Computed values

According to r2SCANh, NaIn7V7O28(ClO4) (space group P1, triclinic) has a magnetic moment of 0.0 μB/atom.
At the r2SCAN meta-GGA level, Ac2Ni2Ga (space group Immm, orthorhombic) shows a magnetic moment of 0.0 μB/atom.
At the r2SCAN meta-GGA level, MgAlBO4 (space group P2_1, monoclinic) shows a magnetic moment of 0.0 μB/atom.
According to r2SCAN meta-GGA, CuGa5O8 (space group F-43m, cubic) has a magnetic moment of 0.0 μB/atom.